Computed values

Sc4SiTe3 [P2/c], (010) surface / r²SCAN / surface energy γ 0.6 J/m^2
Al2AsP [P-4m2] / r²SCAN (remark: no self-trapped carrier was found) / self-trapping energy of the hole polaron 0.00 eV
WRh15Co8S32 [R-3m] / HSE / calculated energy gap 0.6 eV
TiHf2N3 [I4/mmm], He_i / r²SCAN / single-atom helium binding energy in the host -4.12 eV / lattice volume expansion due to a single helium interstitial 5.7 Å³ / net cell magnetic moment change ΔM for one added He atom 0.00 Bohr magnetons